Formula & System & Functional & Remark & Decadic logarithm of the reactive sticking coefficient at 300 °C in the absence of blocking by the layer \\
\hline
the reaction CH3OH* → CH2OH* + H* on Ru(0001) precovered with 9.8 CO per nm² & 1.02 nm² cell & harmonic transition-state theory on RPBE//rev-vdW-DF2 & any barrier to entering the layer is left out & -16.9 \\